DFT results

aqueous conversion of [TaCl2(OH)4]⁻ (octahedral, singlet) to [TaOCl2(OH)2(H2O)]⁻ (octahedral, singlet), balanced with H2O(l)
functional: r²SCAN-D4/SMD//B3LYP-D4 with no outer waters
remark: not checked against measurements
standard-state Gibbs free energy change (25 °C): 8.0 kJ mol⁻¹

diamond cubic Si (Fd-3m), C on Si's site next to interstitial Cl, charge -1, Cs but nearly C3v symmetry, local vibrational mode: the 3rd highest of 3, mainly a stretch of Si-Cl
functional: r2SCAN
change in harmonic wavenumber when the defect's carbon-12 atom is replaced by carbon-13: -0.9 cm⁻¹
isotope shift of the harmonic wavenumber (³⁷Cl in place of ³⁵Cl at the defect's Cl): -8.2 cm-1
Δω_harm (²⁸Si→³⁰Si, one Si at 2.04 Å from defect Cl): -6.8 cm⁻¹

InGaZnO₄ (amorphous, low density, 4.75 g/cm³), In atom (bonded to 5 O and 1 H; to 6 O without the defect; 2.40 Å from the defect) at interstitial H (charge -1; as H on metal; nearest metals Ga at 1.7 Å, In at 2.0 Å, In at 2.4 Å, In at 3.2 Å and Ga at 3.4 Å)
functional: LAK on r²SCAN geometries
remark: such values missed their lab check, which had only other elements; a learned potential made the glass; usually not the lowest form at this charge
¹¹⁵In quadrupole coupling C_Q (eQV_zz/h): 326 MHz

the reaction MoBr4(g) + 2 CH3CH(CH3)OH(g) → Mo(s) + 2 CH3C(CH3)O(g) + 4 HBr(g)
functional: r²SCAN+rVV10//rev-vdW-DF2
remark: this method missed its lab check, putting depositions too far uphill
reaction energy (electronic): 2.94 eV
reaction free energy at 200 °C with each gas at 1 bar: 0.41 eV
reaction free energy at 300 °C with each gas at 1 bar: -0.01 eV
reaction free energy at 400 °C with each gas at 1 bar: -0.43 eV

tetragonal (P42/nmc) Hf0.5Zr0.5O2 with Ce on 25% of the cation sites, stress-free, one quasi-random Hf12Zr12Ce8O64 cell
functional: PBEsol
remark: not checked against measurements
mean optical dielectric constant: 6.05

Si_3≡Si• centre near the interface of SiO₂ on Si₀.₇₅Ge₀.₂₅(001) strained to Si, 0.8 Å into the Si0.75Ge0.25 from interface 2, total charge 0, reaction: Si• + HCl → Si-Cl + H
functional: r2SCAN
remark: one path at one site in one model; the released atom ends up bonded, not free; only H's modes are counted; not checked against measurements
ZPE correction to Ea,fwd with ordinary hydrogen (protium): -0.130 eV
ZPE correction to the forward barrier (D): -0.092 eV
zero-point vibrational energy correction to the reverse activation barrier, ordinary hydrogen (¹H): -0.084 eV
ΔZPE of the reverse barrier with deuterium: -0.059 eV
ZPE correction to the reaction energy (H): -0.046 eV
ΔE_ZPE (reaction, D): -0.033 eV

C-doped monoclinic HfO₂ (P21/c) with 12.5% of cation sites substituted, no applied stress, one SQS realization with cell contents Hf₂₈C₄O₆₄
functional: r2SCAN
average low-frequency dielectric constant at constant strain: 16.3
smallest eigenvalue of the static εr tensor at zero strain change: 14.3
middle eigenvalue of the static dielectric tensor at fixed strain: 16.4
largest eigenvalue of the static dielectric tensor at fixed strain: 18.1

molybdenum disilicide (MoSi₂) (I4/mmm), random distribution of silicon vacancies, c = 5.8/100 per lattice site, or 9% relative to Si sites only
functional: PBEsol
rms displacement u_rms of atoms from their lattice sites: 0.07 Å
largest principal strain against the perfect crystal at equal volume (in any cell, uncertain by up to 2 points): 1.4 %